[DFT-r2SCAN] intermetallic V₆ReFe (I4/mmm): net magnetic moment μ = 0.0 μ_B/atom